[r2SCAN+rVV10] orthorhombic Ni3Au3Ga2 [Pmmm]: E_form = -0.15 eV per atom
[PBEsol] trigonal Co3SiGe2 [P-3m1]: E_form = -0.23 eV per atom
[PET-OMat-S (machine-learned potential)] trigonal RbCaSbBr6 [P-31c]: E_form = -1.53 eV per atom
[r2SCAN] rhombohedral MgZn6S7 [R3m]: E_form = -1.07 eV per atom